First-principles data

When La5Sc4In4 (I4/m, no. 87) is calculated with r2SCAN, the PDOS(E_F) of lanthanum 5d orbitals per eV per atom of La is 0.78, the PDOS(E_F) of lanthanum 4f orbitals per eV per atom of La is 0.071, the PDOS(E_F) of scandium 3d orbitals per eV per atom of Sc is 0.60, the PDOS(E_F) of indium 5s orbitals per eV per atom of In is 0.016 and the PDOS(E_F) of indium 5p orbitals per eV per atom of In is 0.31. When Cu6Au5In (Cmmm, no. 65) is calculated with r2SCAN, the PDOS(E_F) of copper 3d orbitals per eV per atom of Cu is 0.10, the PDOS(E_F) of gold 5d orbitals per eV per atom of Au is 0.088, the PDOS(E_F) of indium 5s orbitals per eV per atom of In is 0.13 and the PDOS(E_F) of indium 5p orbitals per eV per atom of In is 0.50.